Calculated properties

Calculations on the reaction O-H* + Mo(PhEt)2 → O-Mo(PhEt)(PhEt·H)* (Mo(PhEt)2 = bis(ethylbenzene)molybdenum) at a full inhibitor layer of acetylacetone (enol) (bound by Hacac + OH* → C5H7O2* + H2O; 3.6 per nm²), less one molecule per cell, on amorphous Al2O3 with 7.2 OH per nm² (1.11 nm² cell) with rev-vdW-DF2//r2SCAN+rVV10 (remark: not checked against measurements; a lower path may exist; an unconfirmed saddle; crowded by its periodic images; one patch of a glass that a learned potential made; the slab has a lower form) yield an activation energy from the adsorbed state of 3.18 eV.
Calculations on the reaction Si-H* + Hacac → Si-acac* + H2 (Hacac = acetylacetone (enol)) on H-capped silicon (100)-(2×1) surface, one H on each atom of the dimers (1.18 nm² cell) with HSE06-D3(BJ)//r2SCAN+rVV10 (remark: r2SCAN+rVV10 missed its lab check on barriers; a higher saddle may lie on the way) yield an activation energy from the adsorbed state of 1.38 eV and a saddle-point energy relative to the isolated reactants of 0.95 eV.
With r2SCAN on r2SCAN+rVV10 geometries, we obtain for the reaction Si-O + NH3 → Si-NH2 + H-O of one molecule with one Si-O bond in borophosphosilicate glass with three B and two P to 14 Si (modelled as Si28B6P4O75) (at the bond with the lowest transition state found) (remark: barely checked against measurements; the glass is a bond-switching model; probably about 0.2 eV too low, to judge by coupled cluster on molecules) an activation energy relative to the molecule's lowest-energy state next to the bond of 0.64 eV.
With RPBE//r2SCAN+rVV10, we obtain for the reaction O-H* + HfCl4 → O-HfCl3* + HCl on disordered RuO2 adlayer on Ru(0001) with surface OH coverage of 3.8 per nm² (model of native RuOx on Ru) (1.57 nm² cell) (remark: r2SCAN+rVV10 missed its lab check on barriers; a structure isn't fully relaxed; includes a change of the surface's moments; its electronic state is in doubt; one patch of a glass that a learned potential made) an activation energy from the adsorbed state of 1.01 eV.
With RPBE//r2SCAN+rVV10, we obtain for the ligand transfer F* + Al(CH3)3 → CH3* + AlF(CH3)2, which hands CH3 to a top Hf atom (originally bonded to 5 F and 3 O) on fluorinated monoclinic HfO2(-111) surface at a F coverage of 18.3 nm⁻² (1.31 nm² cell) (remark: r2SCAN+rVV10 missed its lab check on barriers; a higher saddle may lie on the way; the starting site has a lower form; the surface is metastable, as it has a lower form) an activation barrier relative to the adsorbed state of 0.60 eV, a ΔE_TS (relative to the separated reactants) of 0.70 eV, a reverse barrier from the adsorbed products of 1.47 eV and an overall barrier including desorption (largest rise from any state to a later one) of 1.17 eV.
With rev-vdW-DF2//r2SCAN+rVV10, we obtain for the etch step (*O)3SiF + HF(g) → (*O)2SiF2 + *OH (HF breaking the Si-O back bond) on a-SiO2 with a free-OH surface coverage of 1.4 groups/nm² (at the Si that starts bonded to F at 1.58, O at 1.62, O at 1.64 and O at 1.66 Å, whose 1.66 Å bond breaks, 1.45 nm² cell) (remark: r2SCAN+rVV10 missed its lab check on barriers; one patch of a glass that a learned potential made; one site of one small amorphous model; the surface is metastable, as it has a lower form) an activation barrier relative to the adsorbed reactants of 0.77 eV, a ΔE_TS vs. isolated reactants of 0.37 eV and a reverse barrier height of 1.99 eV.
With RPBE//r2SCAN+rVV10, we obtain for the reaction 2 As (top layer) → As2(g) + a dimer vacancy (desorption of a group V dimer) at the two atoms of one dimer (bare As and bare As) on clean GaAs(001)-c(4×4)β, strained by +3.0% in its plane (the dimer is the middle one of its block, 1.35 nm² cell) (remark: not checked against measurements; for the first to leave a perfect terrace; no saddle was found) a barrier height of 3.40 eV.
Calculations on the reaction InCH3(g) + H* → InH(CH3)* (insertion in a surface bond) at a surface Ga atom on hydrogen-covered GaN(0001) (H on three top atoms in four, 1.05 nm² cell) with ωB97M-V//r2SCAN+rVV10 (remark: not checked against measurements) yield an activation barrier relative to the adsorbed state of 1.90 eV and an energy of the transition state above the separated reactants of -0.31 eV.
Calculations on the reaction H* + H* → H2(g) (recombinative desorption) at neighbouring atoms of two dimers in one row (Si-H and Si-H) on otherwise clean Si(001)-(2×1) with one C substituent in the nearest equivalent top site unbonded to the site (2.36 nm² cell) with HSE06-D3(BJ)//r2SCAN+rVV10 (remark: r2SCAN+rVV10 missed its lab check on barriers; a bare dimer is flat rather than buckled in some state; a state with two lone dangling bonds may have a lower, spin-polarized form) yield a barrier height of 2.24 eV and a reverse barrier from the adsorbed products of 0.19 eV.
With HSE06-D3(BJ)//r2SCAN+rVV10, we obtain for the reaction PH2* → PH* + H* (decomposition of an adsorbed fragment; the group's H moves to a surface Si atom that is two bonds from its site, and its P atom bonds to a surface Ge atom that is two bonds from its site) at the two atoms of one dimer (Si-PH2 and Si-H) on otherwise clean Si0.5Ge0.5(001)(2×1) of an unrelaxed epilayer lattice-locked to silicon, −2.0% biaxial strain (2.36 nm² cell) (remark: r2SCAN+rVV10 missed its lab check on barriers; a state with two lone dangling bonds may have a lower, spin-polarized form; one random arrangement of the alloy; the reference surface relaxed to a lower form) a barrier height of 1.07 eV and an activation energy of the reverse reaction of 0.82 eV.
Calculations on the etch step (*Ge)2(*GeH)GeH + HF(g) + NH3(g) → (*Ge)2(*GeH)GeF + H2(g) + NH3(g) (HF replacing H, with NH3 as the proton's relay) on H-Ge(100) surface (2×1, 1 H on each dimer atom) (1.28 nm² cell) with RPBE//r2SCAN+rVV10 (remark: r2SCAN+rVV10 missed its lab check on barriers) yield an activation barrier relative to the adsorbed reactants of 1.09 eV, a ΔE_TS vs. isolated reactants of 0.92 eV and a reverse barrier from the adsorbed products of 1.12 eV.
With r2SCAN+rVV10, we obtain for the reaction O-H* + Ru(tmm)(CO)3 → O-Ru(CO)3(tmm·H)* (Ru(tmm)(CO)3 = tricarbonyl(trimethylenemethane)ruthenium) on β-Si3N4(0001) with 6.0 OH and 6.0 NH per nm² (1.50 nm² cell) (remark: this method missed its lab check on barriers; a lower path may exist; the slab has a lower form) an activation energy from the adsorbed state of 1.50 eV and a saddle-point energy relative to the isolated reactants of 0.84 eV.
Calculations on the reaction RuO3(OH)* + H2 → RuHO2(OH)2* on Cu2O(100) with 5.6 bridging OH per nm² (a model of copper's native oxide), carrying the product of O-H* + RuO4 → O-RuO3(OH)* (1.43 nm² cell) with r2SCAN+rVV10 (remark: not checked against measurements; a spin crossing wasn't calculated; the precursor's own reaction is doubtful) yield an activation energy from the adsorbed state of 1.45 eV and a saddle-point energy relative to the isolated reactants of 1.35 eV.
Calculations on the ligand transfer F* + SiCl4 → Cl* + SiFCl3, which hands Cl to a top La atom (originally bonded to 9 F) on (0001) facet of LaF3 (1.33 nm² cell) with r2SCAN+rVV10 (remark: this method missed its lab check on barriers; other bonds change too) yield an activation barrier relative to the adsorbed state of 0.37 eV, a ΔE_TS (relative to the separated reactants) of -0.26 eV, a reverse barrier from the adsorbed products of 1.09 eV and an overall barrier including desorption (largest rise from any state to a later one) of 0.65 eV.
With r2SCAN+rVV10, we obtain for the reaction Mo(C6H6)2 → C12H11Mo* + H* (by C-H scission) on clean (110) surface of tungsten (1.13 nm² cell) (remark: this method missed its lab check on barriers; crowded by its periodic images; the adsorbed molecule has a nearly broken bond) an activation energy from the adsorbed state of 1.39 eV.
Calculations on the ligand transfer F* + SOCl2 → Cl* + SOFCl, which hands Cl to a top In atom (originally bonded to 3 O and 3 F) on fluorinated (111)-oriented slab of bixbyite In2O3 with 3.4 × 10¹⁴ fluorine atoms per cm² (1.78 nm² cell) with r2SCAN+rVV10 (remark: this method missed its lab check on barriers; a higher saddle may lie on the way; the barrier may be largely the molecule's release from another site) yield an activation barrier relative to the adsorbed state of 1.35 eV, a ΔE_TS (relative to the separated reactants) of 0.36 eV and a reverse barrier from the adsorbed products of 0.15 eV.
With rev-vdW-DF2//r2SCAN+rVV10, we obtain for the reaction Mo(cht)(CO)3 → C10H7MoO3* + H* (by C-H scission, on the surface's metal atoms; Mo(cht)(CO)3 = tricarbonyl(cycloheptatriene)molybdenum) at a full inhibitor layer of butanal (bound by butanal → C4H7O* + ½ H2; 5.6 per nm²) on bare TiN(100) (1.78 nm² cell) (remark: not checked against measurements; a higher saddle may lie on the way; its electronic state is in doubt) an activation energy from the adsorbed state of 4.15 eV.
Calculations on the ligand transfer F* + SiHCl(CH3)2 → Cl* + SiHF(CH3)2, which hands Cl to the added Al atom (originally bonded to 5 F) on alpha-AlF3 (01-12) slab with one surplus AlF3 formula unit on the surface (1.92 nm² cell) with HSE06-D3(BJ)//r2SCAN+rVV10 (remark: r2SCAN+rVV10 missed its lab check on barriers) yield an activation barrier relative to the adsorbed state of 1.42 eV, a ΔE_TS (relative to the separated reactants) of 0.36 eV and a reverse barrier from the adsorbed products of 0.41 eV.
With r2SCAN+rVV10, we obtain for the reaction Si-C + H2O → Si-OH + H-C of one molecule with one Si-C bond in Si32C16O48H32 model of organosilicate glass (SiCOH) in which one bridge in four is CH2 (at the bond with the lowest transition state found) (remark: barely checked against measurements; the glass is a bond-switching model; probably about 0.2 eV too low, to judge by coupled cluster on molecules) an activation energy relative to the molecule's lowest-energy state next to the bond of 1.99 eV.
Calculations on the reaction Si-O + H2O → Si-OH + H-O of one molecule with one Si-O bond in Na2Si2O5 with an amorphous structure (mean over 3 typical bonds) with rev-vdW-DF2 on r2SCAN+rVV10 geometries (remark: barely checked against measurements; a learned potential made the glass; probably about 0.2 eV too low, to judge by coupled cluster on molecules; the search is unsure in glasses with a metal; at some sites the attacked bond doesn't fully break; includes the molecule's move from another atom, where it may react more easily; at some sites a higher saddle may lie on the way) yield an activation energy relative to the molecule's lowest-energy state next to the bond of 1.44 eV.
Calculations on the reaction MoO2Cl2 → MoO2Cl* + Cl* (dissociative adsorption) on clean palladium (111) surface (1.05 nm² cell) with r2SCAN+rVV10 (remark: this method missed its lab check on barriers; a barrierless path may exist; r2SCAN+rVV10's magnetism here may be an artefact) yield an activation barrier relative to the adsorbed state of 0.01 eV, an energy of the transition state above the separated reactants of -1.66 eV, an activation energy of the reverse reaction of 0.47 eV and an E_a,overall (largest energy increase from any state to a later one) of 0.01 eV.
With rev-vdW-DF2//r2SCAN+rVV10, we obtain for the reaction HfCp2Me2 → Hf(C5H5)2Me* + Me* (HfCp2Me2 = bis(cyclopentadienyl)dimethylhafnium) on bare Pt(111) (1.07 nm² cell) (remark: r2SCAN+rVV10 missed its lab check on barriers; a lower path may exist; a lower, reacted state exists; its electronic state is in doubt) an activation energy from the adsorbed state of 0.25 eV.